{"formula": "Pd4S", "sg": "P-421c", "xc": "DFT (r2SCAN)", "thermal pressure coefficient along the a axis at 300 K [MPa/K]": 7.0, "compressive thermal stress along b per unit temperature rise in a fixed cell at 300 K [MPa/K]": 7.0, "thermal pressure slope ∂P_th/∂T along c at 300 K [MPa/K]": 7.4}